First-principles data

- PdBr2 in C2/c: r2SCAN+rVV10 bulk over shear modulus 2.31, longitudinal sound speed 2.16 km/s, transverse sound speed 1.13 km/s, mean sound speed 1.27 km/s, Debye temperature 126 K, minimum lattice thermal conductivity 0.28 W/(m K)
- LaPd2SnSb in P4/nmm: r2SCAN (remark: metallic, and in good metals electrons carry most of the heat) bulk over shear modulus 3.24, longitudinal sound speed 4.06 km/s, transverse sound speed 1.90 km/s, mean sound speed 2.14 km/s, Debye temperature 225 K, minimum lattice thermal conductivity 0.55 W/(m K)
- HfTi2Ir2In3 in Amm2, No. 38: r2SCAN (remark: metallic, and in good metals electrons carry most of the heat) bulk over shear modulus 2.06, longitudinal sound speed 4.62 km/s, transverse sound speed 2.51 km/s, mean sound speed 2.80 km/s, Debye temperature 316 K, minimum lattice thermal conductivity 0.77 W/(m K)
- CaTaRh2 in P4/mmm, No. 123: r2SCAN (remark: metallic, and in good metals electrons carry most of the heat) bulk over shear modulus 2.42, longitudinal sound speed 4.43 km/s, transverse sound speed 2.29 km/s, mean sound speed 2.56 km/s, Debye temperature 289 K, minimum lattice thermal conductivity 0.72 W/(m K)
- Ni3Au2In2 in R-3m, No. 166: r2SCAN (remark: metallic, and in good metals electrons carry most of the heat) bulk over shear modulus 4.71, longitudinal sound speed 3.80 km/s, transverse sound speed 1.55 km/s, mean sound speed 1.75 km/s, Debye temperature 208 K, minimum lattice thermal conductivity 0.61 W/(m K)
- BaAgAu2 in R-3m, No. 166: r2SCAN (remark: metallic, and in good metals electrons carry most of the heat) bulk over shear modulus 2.59, longitudinal sound speed 2.89 km/s, transverse sound speed 1.46 km/s, mean sound speed 1.64 km/s, Debye temperature 163 K, minimum lattice thermal conductivity 0.36 W/(m K)
- SrF3 in P21/m, No. 11: r2SCAN bulk over shear modulus 3.12, longitudinal sound speed 4.70 km/s, transverse sound speed 2.23 km/s, mean sound speed 2.51 km/s, Debye temperature 310 K, minimum lattice thermal conductivity 0.88 W/(m K)
- La3Si5 in Cmcm, No. 63: r2SCAN (remark: metallic, and in good metals electrons carry most of the heat) bulk over shear modulus 1.75, longitudinal sound speed 5.19 km/s, transverse sound speed 2.95 km/s, mean sound speed 3.28 km/s, Debye temperature 346 K, minimum lattice thermal conductivity 0.77 W/(m K)
- Ti3Ge in Pm-3n, No. 223: r2SCAN (remark: metallic, and in good metals electrons carry most of the heat) bulk over shear modulus 1.88, longitudinal sound speed 6.26 km/s, transverse sound speed 3.49 km/s, mean sound speed 3.88 km/s, Debye temperature 459 K, minimum lattice thermal conductivity 1.2 W/(m K)
- Sr3Al4Ge2 in P-62m, No. 189: r2SCAN (remark: metallic, and in good metals electrons carry most of the heat) bulk over shear modulus 1.67, longitudinal sound speed 4.78 km/s, transverse sound speed 2.76 km/s, mean sound speed 3.06 km/s, Debye temperature 316 K, minimum lattice thermal conductivity 0.69 W/(m K)
- Ta2PtS6 in C2/m: r2SCAN+rVV10 (remark: metallic, and in good metals electrons carry most of the heat) bulk over shear modulus 1.75, longitudinal sound speed 3.52 km/s, transverse sound speed 2.01 km/s, mean sound speed 2.23 km/s, Debye temperature 247 K, minimum lattice thermal conductivity 0.58 W/(m K)
- RbYMgTe3 in Cmcm, No. 63: r2SCAN+rVV10 bulk over shear modulus 1.67, longitudinal sound speed 2.93 km/s, transverse sound speed 1.69 km/s, mean sound speed 1.88 km/s, Debye temperature 171 K, minimum lattice thermal conductivity 0.33 W/(m K)
- Ag2MgGaF7 in Imma, No. 74: r2SCAN bulk over shear modulus 2.70, longitudinal sound speed 4.89 km/s, transverse sound speed 2.43 km/s, mean sound speed 2.73 km/s, Debye temperature 347 K, minimum lattice thermal conductivity 0.99 W/(m K)
- GdCuSn in P63mc, No. 186: r2SCAN (remark: metallic, and in good metals electrons carry most of the heat) bulk over shear modulus 1.50, longitudinal sound speed 4.24 km/s, transverse sound speed 2.52 km/s, mean sound speed 2.79 km/s, Debye temperature 297 K, minimum lattice thermal conductivity 0.66 W/(m K)
- Ca5Mg2Zn in Pbam, No. 55: r2SCAN (remark: metallic, and in good metals electrons carry most of the heat) bulk over shear modulus 1.76, longitudinal sound speed 4.61 km/s, transverse sound speed 2.62 km/s, mean sound speed 2.91 km/s, Debye temperature 272 K, minimum lattice thermal conductivity 0.54 W/(m K)
- CsCl-type cesium fluoride in Pm-3m, No. 221: r2SCAN bulk over shear modulus 2.74, longitudinal sound speed 2.98 km/s, transverse sound speed 1.48 km/s, mean sound speed 1.66 km/s, Debye temperature 171 K, minimum lattice thermal conductivity 0.40 W/(m K) [expt.: CsF (Fm-3m): Debye temperature = 245 K (from measurements near half the Debye temperature)]